DFT results

* one Ca atom on free-standing pristine monolayer 1T-PtSe2: RPBE on r²SCAN+rVV10 geometries (remark: the same calculation in r2SCAN+rVV10 missed its lab check; may not be converged) energy of the transition state for crossing the sheet, with the free atom as zero -0.02 eV
* one Hf atom on a free-standing octahedral (1T) PtSe2 monolayer missing one Se atom from its upper face: HSE06+rVV10 on r²SCAN+rVV10 geometries (remark: the same calculation in r2SCAN+rVV10 missed its lab check; may not be converged) energy of the transition state for crossing the sheet, with the free atom as zero -4.17 eV